Calculated properties

DFT (r2SCAN) predicts that CaMg3Te4 (P-43m, No. 215) has a calculated density of 3.568 g/cm³, an average nearest-neighbor distance of 2.844 angstrom, a lattice parameter a of 6.620 angstrom, a mean Mg–neighbor distance (4 nearest neighbors) of 2.818 angstrom and a mean Ca–neighbor distance (4 nearest neighbors) of 3.025 angstrom.

DFT (r2SCAN) gives Cd2Mg2STe3 (P3m1, No. 156) (remark: without LO-TO splitting) a maximum zone-center phonon frequency (no LO-TO splitting) of 295 cm⁻¹.

WC gives CaAuInGa (C2/m, No. 12) (at a pressure of 3 GPa) a computed E_gap of 0.0 eV.

DFT (r2SCAN) gives TiMo3Ga2C2 (P3m1, No. 156) a lattice parameter a of 3.051 angstrom, a lattice constant c of 13.13 angstrom, a calculated density of 7.834 g/cm³ and an average nearest-neighbor distance of 2.267 angstrom.